Within DFT-PBEsol, a neutral native Ga interstitial (Ga(i)) in GaBPAs (P3m1) (calculated in a cell of 36 atoms) is found to have an electronic density of states near the Fermi level (within about 0.4 eV) of 0.127 states/eV per atom.
The (111) surface of NiAg3 (Pm-3m) (9.0 Å film) was studied in DFT-PBE (remark: doubtful), where its electronic density of states near the Fermi level (within about 0.2 eV) equals 0.541 states/eV per atom.
The (110) face of FePt2Ni (Pmmm) (6.5 Å thick film) was studied in EAM (force field), where its γ_surf equals 2.4 J/m^2.
Within PBE+D3(BJ), a nanosheet of WMoSe4 (C2/m) (number of layers: 1) is found to have a conduction band minimum below the vacuum level of 3.7 eV.
The (11-20) face of CoAuIn4 (R-3m) (6.8 Å thick film) was studied in DFT-PBE, where its mean nearest-neighbor separation equals 2.667 Å, its z_max − z_min of the slab's atomic positions equals 5.000 Å and its shortest nearest-neighbor distance equals 2.622 Å.
Within DFT-PBE, the (11-20) face of ZnHgSTe (R3m) (4.3 Å thick film) is found to have a mean nearest-neighbor separation of 2.421 Å, a z_max − z_min of the slab's atomic positions of 2.769 Å and a shortest nearest-neighbor distance of 2.287 Å.
Mg3CdO4 (P-43m) was studied in DFT-PBEsol, where its volume per atom equals 13 Å³/atom.
Within DFT-PBE, the (100) surface of SnSi2Ge3 (I-4m2) (6.1 Å film, hydrogen-capped) is found to have a surface energy γ relative to the bulk crystal and gas-phase H2 of 0.266 J/m^2.